Q: What does DFT-HSE06 give for Fe on Si's site near the interface of pseudomorphic Si0.75Ge0.25 on Si(001) (Si0.75Ge0.25 side of interface 1, depth 2.1 Å, 4 Si first neighbours) (remark: one site in one model; this method missed its lab check)?
A: The isotropic hyperfine coupling constant A_iso of the 57Fe nucleus with the most spin density, charge state +1 is -13.9 MHz.